Mg3NiPt2 (Cmmm) by r2SCAN → Drude plasma frequency 6.20 eV, Fermi velocity vF (rms) 9.85 ×10⁵ m/s, λ × ρ0 13.0 ×10⁻¹⁶ Ω m², minimum plasma energy ħω_p 5.64 eV, maximum plasma frequency 7.01 eV, figure of merit ρλ along the optimal transport axis 10.0 ×10⁻¹⁶ Ω m²
AsCoIn (Pmn2_1) by HSE06 → theoretical Eg 0.0 eV
Mn2P4O13 (P21/c) by HSE06 → size of the largest magnetic moment inside any manganese atomic sphere 3.33 Bohr magnetons
BaCaCoLa2 (P4/mmm) by r2SCAN → ΔEf 0.1 eV atom⁻¹